Simulation summary

GaAlAsSb in P3m1, -0.8% biaxial strain in the (0001) plane by LDA -> V/N 24.7 Å³/atom